Crystal & Theory & Cr–Cl interatomic distance for the bond that reacts in the first reactant [Å] & Mayer bond order of the reacting Cr-Cl bond in the first reactant & First reactant's Hirshfeld charge on chromium [e] & H–O interatomic distance for the bond undergoing reaction in the second reactant [Å] & Mayer bond order of the reacting H-O bond in the second reactant \\
\hline
gas-phase proton-transfer reaction CrO$_{2}$Cl$_{2}$ + CH$_{3}$OH → CrO$_{2}$(CH$_{3}$O)Cl + HCl & ωB97X-D3(BJ) & 2.11 & 1.05 & 0.70 & 0.96 & 0.98 \\